According to r²SCAN, rhombohedral B13C2 has a shear modulus of 165 GPa and a Young's modulus of 399 GPa. In the lab, it shows a shear modulus of 203 GPa and a Young's modulus of 480 GPa. According to r²SCAN, Li2MgGe [F-43m] has a shear modulus of 38 GPa and a Young's modulus of 88 GPa.